| formula | space group | system | method | computed E$_g$ [eV] |
|---|---|---|---|---|
| InSc$_3$N$_4$ | P2$_1$/m | (010) face, d$_{slab}$ = 6.5 Å | SCAN | 1.11 |